Computed values

When rhombohedral In<sub>2</sub>PAs [#160] (-2.4% (11-20) biaxial strain) is calculated with DFT (PBE), the a-axis lattice constant is 4.236 angstrom, the unit cell dimension c is 20.54 angstrom, the density ρ is 5.130 g/cm3, the mean nearest-neighbor separation is 2.571 angstrom, the shortest In nearest-neighbour distance is 2.548 angstrom and the longest center-to-vertex distance in the In coordination polyhedron is 2.635 angstrom.

When CsPbBrCl2 [P4/mmm] (+2.25% uniaxial strain along [001]) is calculated with DFT (PBEsol), the a-axis lattice constant is 5.604 angstrom, the unit cell dimension c is 6.035 angstrom, the density ρ is 4.301 g/cm3, the mean nearest-neighbor separation is 3.077 angstrom, the shortest Cs nearest-neighbour distance is 3.963 angstrom and the longest center-to-vertex distance in the Cs coordination polyhedron is 4.118 angstrom.

We ran DFT (PBEsol) on WTiSi2 [Pmc21] (+3% biaxial strain in the (001) plane) and found that its a-axis lattice constant is 4.042 angstrom, its lattice constant b is 4.961 angstrom, its unit cell dimension c is 5.829 angstrom, its density ρ is 8.181 g/cm3, its mean nearest-neighbor separation is 2.554 angstrom and its shortest Ti nearest-neighbour distance is 2.560 angstrom.

In experiments on unstrained ScOs2 (C14, P63/mmc), a = 5.179, c = 8.484 Å. When hexagonal Laves phase ScOs<sub>2</sub> (uniaxially strained by +1.5% along [1-100]) is calculated with r2SCAN meta-GGA (remark: doubtful: the k-mesh, or the interpolation on it, may be too coarse), the a-axis lattice constant is 5.219 angstrom and the unit cell dimension c is 8.531 angstrom.

We ran PBE+D3(BJ) on SnNbS2Se2 [P3m1] (at 4 GPa) and found that its a-axis lattice constant is 3.454 angstrom, its unit cell dimension c is 11.51 angstrom, its density ρ is 6.055 g/cm3, its mean nearest-neighbor separation is 2.562 angstrom, its shortest Nb nearest-neighbour distance is 2.467 angstrom and its longest center-to-vertex distance in the Nb coordination polyhedron is 2.605 angstrom.

We ran DFT (PBE) on Ag5CuSn2 [Pmm2] and found that its a-axis lattice constant is 4.791 angstrom, its lattice constant b is 5.927 angstrom, its unit cell dimension c is 5.263 angstrom, its density ρ is 9.336 g/cm3, its mean nearest-neighbor separation is 2.919 angstrom and its shortest Ag nearest-neighbour distance is 2.883 angstrom.

We ran DFT-LDA on tetragonal Rb<sub>2</sub>PbSnBr<sub>6</sub> [#83] (at a pressure of 4 GPa) and found that its a-axis lattice constant is 7.465 angstrom, its unit cell dimension c is 5.630 angstrom, its density ρ is 5.167 g/cm3, its mean nearest-neighbor separation is 2.887 angstrom and its mean Rb-site bond distance (CN = 8) is 3.514 angstrom.

We ran DFT (PBE) on orthorhombic RbCaBr<sub>2</sub>I [#51] (uniaxially strained by +2.4% along [001]) and found that its a-axis lattice constant is 8.353 angstrom, its lattice constant b is 5.694 angstrom, its unit cell dimension c is 8.697 angstrom, its density ρ is 3.309 g/cm3, its mean nearest-neighbor separation is 3.090 angstrom and its shortest Rb nearest-neighbour distance is 3.709 angstrom.